Q: What does r2SCAN give for Al migration by the vacancy mechanism in ZrN (space group Fm-3m) (on Zr's site, paired with a vacancy of Zr, rich limits set by the pure elements or spontaneous vacancies, ignoring other compounds) (remark: this method missed its lab check; diffusion in real samples may be far faster)?
A: The activation energy of diffusion with equilibrium vacancies (Zr-rich) is 5.93 eV and the activation energy of diffusion with equilibrium vacancies (N-rich) is 3.72 eV.

Task: estimate the r2SCAN result for vacancy-mediated migration of Al in cubic hafnium nitride (HfN) (space group Fm-3m, No. 225) (on Hf's site, paired with a vacancy of Hf, rich limits set by the pure elements or spontaneous vacancies, ignoring other compounds) (remark: this method missed its lab check; diffusion in real samples may be far faster).
Answer: activation energy of diffusion with equilibrium vacancies (Hf-rich) 4.94 eV and activation energy of diffusion with equilibrium vacancies (N-rich) 4.05 eV

Q: What does RPBE on r2SCAN geometries give for Zn migration by the vacancy mechanism in Al3Sc (space group Pm-3m) (on Al's site, paired with a vacancy of Al, rich limits set by the pure elements or spontaneous vacancies, ignoring other compounds) (remark: the same calculation in r2SCAN missed its lab check; diffusion in real samples may be far faster)?
A: The activation energy of diffusion with equilibrium vacancies (Al-rich) is 2.31 eV and the activation energy of diffusion with equilibrium vacancies (Sc-rich) is 1.73 eV.

Task: estimate the PBEsol on r2SCAN geometries result for vacancy-mediated migration of Mn in cubic titanium carbide (TiC) (space group Fm-3m, No. 225) (on C's site, paired with a vacancy of C, rich limits set by the pure elements or spontaneous vacancies, ignoring other compounds) (remark: the same calculation in r2SCAN missed its lab check; a lower path may be missing; diffusion in real samples may be far faster).
Answer: activation energy of diffusion with equilibrium vacancies (Ti-rich) 1.22 eV and activation energy of diffusion with equilibrium vacancies (C-rich) 1.89 eV

Task: estimate the optB86b-vdW on r2SCAN geometries result for vacancy-mediated migration of Pt in cubic intermetallic NiAl (space group Pm-3m, No. 221) (on Ni's site, paired with a vacancy of Ni, rich limits set by the pure elements or spontaneous vacancies, ignoring other compounds) (remark: the same calculation in r2SCAN missed its lab check; diffusion in real samples may be far faster).
Answer: activation energy of diffusion with equilibrium vacancies (Ni-rich) 3.71 eV and activation energy of diffusion with equilibrium vacancies (Al-rich) 2.65 eV

Task: estimate the r2SCAN result for vacancy-mediated migration of Al in cubic niobium carbide (NbC) (space group Fm-3m, No. 225) (on C's site, paired with a vacancy of C, rich limits set by the pure elements or spontaneous vacancies, ignoring other compounds) (remark: this method missed its lab check; diffusion in real samples may be far faster).
Answer: activation energy of diffusion with equilibrium vacancies (Nb-rich) 2.04 eV and activation energy of diffusion with equilibrium vacancies (C-rich) 2.11 eV

Q: What does optB86b-vdW on r2SCAN geometries give for Ru migration by the vacancy mechanism in VN (space group P-6m2) (on N's site, paired with a vacancy of N, rich limits set by the pure elements or spontaneous vacancies, ignoring other compounds) (remark: the same calculation in r2SCAN missed its lab check; an upper bound; a lower path may be missing; diffusion in real samples may be far faster)?
A: The activation energy of diffusion with equilibrium vacancies (V-rich) is 3.24 eV and the activation energy of diffusion with equilibrium vacancies (N-rich) is 5.98 eV.

Q: What does PBEsol on r2SCAN geometries give for vacancy-mediated migration of Cu in cubic tantalum carbide (TaC) (space group Fm-3m, No. 225) (on C's site, paired with a vacancy of C, rich limits set by the pure elements or spontaneous vacancies, ignoring other compounds) (remark: the same calculation in r2SCAN missed its lab check; diffusion in real samples may be far faster)?
A: The activation energy of diffusion with equilibrium vacancies (Ta-rich) is 2.82 eV and the activation energy of diffusion with equilibrium vacancies (C-rich) is 3.25 eV.

Q: What does r2SCAN give for Ni migration by the vacancy mechanism in TaSi2 (space group P6222) (on Ta's site, paired with a vacancy of Ta, rich limits set by the pure elements or spontaneous vacancies, ignoring other compounds) (remark: this method missed its lab check; an upper bound; diffusion in real samples may be far faster)?
A: The activation energy of diffusion with equilibrium vacancies (Ta-rich) is 8.53 eV and the activation energy of diffusion with equilibrium vacancies (Si-rich) is 7.15 eV.

Task: estimate the RPBE on r2SCAN geometries result for vacancy-mediated migration of Cu in cubic intermetallic RuTi (space group Pm-3m, No. 221) (on Ru's site, paired with a vacancy of Ru, rich limits set by the pure elements or spontaneous vacancies, ignoring other compounds) (remark: the same calculation in r2SCAN missed its lab check; an upper bound; diffusion in real samples may be far faster).
Answer: activation energy of diffusion with equilibrium vacancies (Ru-rich) 6.20 eV and activation energy of diffusion with equilibrium vacancies (Ti-rich) 4.72 eV

Q: What does RPBE on r2SCAN geometries give for vacancy-mediated migration of Co in cubic W (space group Pm-3n, No. 223) (on W's site, paired with a vacancy of W) (remark: the same calculation in r2SCAN missed its lab check on differences between solutes)?
A: The activation energy of diffusion with equilibrium vacancies is 6.17 eV and the activation energy of diffusion at a fixed vacancy concentration is 2.70 eV.

Q: What does r2SCAN give for vacancy-mediated migration of Si in hexagonal Os (space group P63/mmc, No. 194) (on Os's site, paired with a vacancy of Os) (remark: this method missed its lab check on differences between solutes)?
A: The activation energy of diffusion with equilibrium vacancies is 5.35 eV and the activation energy of diffusion at a fixed vacancy concentration is 2.07 eV.